Q: What does WC give for an ultrathin sheet of Bi1 Ge1 Sb1 Te4 (biaxial strain ε∥ = +2%)?
A: The elastic strain energy is 5.594 meV/atom and the mean in-plane 2D stress (positive = tensile) is 2.059 N/m.

Q: What does DFT (PBE) give for K1 Li1 Nb2 O6 (space group R3m, No. 160)?
A: The volume per atom is 17.1 Å^3/atom.